{"compound": "HF on Mo(110)", "method": "rev-vdW-DF2", "shortest adsorbate-to-substrate F–Mo bond distance [Å]": 2.44, "d(F–H) in the adsorbate [Å]": 0.97}